Simulation summary

* rhombohedral CaBiFeTiO6 (space group R3, rhombohedral): r2SCAN+U energy of formation -2.46 eV per atom